DFT results

r²SCAN gives manganese aluminum carbide (MnAl4C2) (space group C2/m) a density of 3.14 g/cm³, an energy above competing phases of 185 meV/atom, a cohesive energy of 4.75 eV/atom and a states at Fermi level of 0.17 per eV per atom.
r²SCAN gives AgGaSnSiP4 (space group Pc) a lattice thermal conductivity along a at 300 K by the Boltzmann equation in r2SCAN of 13.70 W/(m K), a lattice thermal conductivity along b at 300 K by the Boltzmann equation in r2SCAN of 11.81 W/(m K), a lattice thermal conductivity along c at 300 K by the Boltzmann equation in r2SCAN of 10.19 W/(m K), a free path beyond which half of the heat is carried at 300 K by the Boltzmann equation in r2SCAN of 421.5 nm, a mean lattice thermal conductivity with one isotope of each element at 300 K by the Boltzmann equation in r2SCAN of 12.06 W/(m K) and a share of the heat-carrying phonons' scattering that is by four-phonon collisions at 300 K by the Boltzmann equation in r2SCAN of 8.7 %.
HSE predicts that copper zirconium selenide (Cu4ZrSe4) (space group R3m) has a net magnetic moment of 0.0 μB/atom.
HSE predicts that PbSn2GeTe4 (space group R3m) has a theoretical band gap of 0.7 eV.
r²SCAN gives Ta3O5F4 (space group C2/m) a density of 6.28 g/cm³, a cohesive energy of 6.71 eV/atom and a states at Fermi level of 0.292 per eV per atom.
r2SCAN+rVV10 gives ScMo2S4Cl3 (space group P312) a volume of 22 Å³/atom.
r2SCAN+rVV10 predicts that the (0 0 1) facet of indium aluminum antimonide (InAl5Sb6) (space group Cm) has a surface energy of 0.6 J/m2.
r2SCAN+rVV10 predicts that bismuth selenide (BiSe2) (space group C2/m) has a net magnetic moment of 0.0 μB/atom.
r²SCAN predicts that thallium gold telluride (TlAuTe) (space group Pbca) has a density of 9.24 g/cm³, an energy above competing phases of 7 meV/atom and a cohesive energy of 2.84 eV/atom.
r2SCAN+U, with HSE06's ε∞ predicts that spinel ZnFe2O4 has a static dielectric constant of 15. In experiments on ZnFe2O4 (α), the static permittivity is 43.
r²SCAN predicts that the (10-2) surface of CaPr2YZn2 (space group P21/m) has a surface energy of 1.0 J/m2.
HSE gives Ag2HgGeS4 (space group I-4) a theoretical least direct gap of 1.57 eV.